First-principles data

crystal & space group & system & theory & result \\
\hline
Zn4S3Te & Cm & Cl substituting for S (site 5 of 6), 1 in 12 & r2SCAN meta-GGA & calculated widest band gap in the vicinity of the Fermi level 1.319 eV; calculated highest occupied to lowest unoccupied eigenvalue gap 0.000 eV \\
Ga2Al5N7 & C2/m & - & SCAN+rVV10 & effective mass of electrons 0.41 m₀ \\